Within PET-MAD (a learned potential), a Σ3(112) Mo grain boundary co-doped with S and C at interstitial positions 1 and 3, respectively (2-fold cell) is found to have a segregation energy per defect of -0.22 eV, a grain boundary energy (GBE) of 0.295 J/m^2 and an excess volume of 1.09 Å.

Within PET-MAD (a learned potential), the Σ19(116) GB of Cu with C_i (site 1) + C_i (site 2) is found to have a segregation energy per defect of -0.176 eV, a grain boundary energy (GBE) of 0.642 J/m^2 and an excess volume of 0.422 Å.

Within PET-MAD (a learned potential), a Σ13(134) grain boundary in Mo with its roomy atom taken out is found to have a segregation energy per defect of -2.13 eV, a grain boundary energy (GBE) of 2.07 J/m^2 and an excess volume of 0.193 Å.

a Σ7(123) grain boundary in W with F at interstitial site 2 and O at interstitial site 3 in a 2-fold supercell was studied in PET-MAD (a learned potential), where its segregation energy per defect equals -3.20 eV and its excess volume equals 0.605 Å.

Within PET-MAD (a learned potential), a Σ5(210) grain boundary in Ir with O in hole 2 and F for its roomy atom and B for its tight atom, in a 2-fold cell is found to have a segregation energy per defect of -0.84 eV, a grain boundary energy (GBE) of 0.163 J/m^2 and an excess volume of 1.35 Å.

Cu Σ9(221) GB + O_i (site 1) + S_Cu (tight site) was studied in r²SCAN, where its segregation energy per defect equals -0.789 eV, its grain boundary energy (GBE) equals -0.452 J/m^2, its excess volume equals 1.22 Å and its area-specific resistance equals 1.165 fΩ m².

a Σ17(223) grain boundary in Ir with C in hole 1 and H in hole 2 and P for its tight atom was studied in PET-MAD (a learned potential), where its segregation energy per defect equals -0.725 eV, its grain boundary energy (GBE) equals 0.0447 J/m^2 and its excess volume equals 0.739 Å.

Within PET-MAD (a learned potential), a Σ9(221) Cu grain boundary with the atom at the expanded site removed is found to have a segregation energy per defect of -1.14 eV and an excess volume of 0.326 Å.